DFT results

At the DFT-r2SCAN level, Cl substituting for F in HfVF6 (space group Fm-3m) (16.7% Cl) shows a total spin moment m_s of the cell of 3 μB and a maximum local spin moment of 2.413 μB.
At the HISS level, a neutral Pd_Cu center in RbPdCuF5 (space group Imma) (32 atoms/cell) shows a total spin moment m_s of the cell of 1 μB and a maximum local spin moment of 1.589 μB.